Calculated properties

According to HSE06 on r2SCAN+rVV10 geometries, a slab model of the orthorhombic Pca21 HfO2 (001) surface (free-standing, 2 cation layers) ([001] polar axis, two-sided H2O adsorption, 2 per side per 26 Å² cell, sides defined by the as-cut polarization) (remark: not checked against measurements; the film left that phase as it relaxed, and what it became depends on the search) has a surface excess energy per unit area relative to the parent crystal and gaseous H2O at 0 K, averaged over both sides of -0.121 J m⁻² and a relative energy ΔE taking the bulk m-phase (P21/c) and isolated H2O at 0 K as zero of -26.7 meV per cation.

According to r2SCAN on r2SCAN+rVV10 geometries, a free-standing (111) film of 2 cation layers cut from polar orthorhombic (Pca21) Hf0.5Zr0.5O2 (polar axis c, Hf and Zr in alternate planes, with 4 H2O taken up on each face per 45 Å² cell) (remark: not checked against measurements; includes the effect of the field from its faces' net charge) has a surface excess energy per unit area relative to the parent crystal and gaseous H2O at 0 K, averaged over both sides of -0.303 J m⁻² and a relative energy ΔE taking the bulk m-phase (P21/c) and isolated H2O at 0 K as zero of -160.1 meV per cation.

According to r2SCAN+rVV10, a slab model of the orthorhombic Pca21 ZrO2 (111) surface (free-standing, 8 cation layers) (top and bottom surfaces each with 4 adsorbed H2O per 46 Å² cell, polar direction c) (remark: not checked against measurements; includes the effect of the field from its faces' net charge) has a surface excess energy per unit area relative to the parent crystal and gaseous H2O at 0 K, averaged over both sides of -0.090 J m⁻² and a relative energy ΔE taking the bulk m-phase (P21/c) and isolated H2O at 0 K as zero of 18.7 meV per cation.